Simulation summary

formula & symmetry & case & functional & remark & result \\
\hline
RhMn$_3$Te$_8$ & R-3m, rhombohedral & - & HSE06 hybrid DFT & doubtful: it includes the strain energy of another functional's geometry & formation energy per atom -0.36 eV atom⁻¹ \\
TaGa$_2$Al & I4/mmm, tetragonal & (100)-oriented surface, 11.4 Å thick film & HSE03 & doubtful: it includes the strain energy of another functional's geometry & E$_{surf}$ 1.74 J m-2 \\
ThAsS & P4/nmm, tetragonal & (100)-oriented surface, 4.0 Å thick film & MACE-MPA-0 (machine-learned potential) & - & E$_{surf}$ 0.68 J m-2 \\
MgY$_2$SiO$_6$ & R-3, rhombohedral & neutral magnesium vacancy, 40-atom simulation cell & r2SCAN meta-GGA & - & net spin magnetic moment per cell 2 μ_B; maximum spin magnetic moment on a single atom 0.217 μ_B \\
CdInSbSe & - & (11-20) film, about 9 Å thick (on the ordered crystal's own axes) & HISS+SOC & - & conduction band minimum below the vacuum level 3.65 eV \\
CaRu2Ga3 & Cmcm & - & HSE06 hybrid DFT & - & near-Fermi-level density of states (DOS, window half-width ≈ 0.4 eV) 0.418 states/eV per atom \\
ordered MoReS$_{2.5}$TeSe$_{0.5}$ & Pm, monoclinic & - & r2SCAN+rVV10+SOC & doubtful: it includes the strain energy of another functional's geometry & formation energy per atom -0.54 eV atom⁻¹ \\
MnRh$_5$In$_4$ & P4/mmm, tetragonal & - & DFT (PBEsol) & - & bulk elastic modulus 178 GPa \\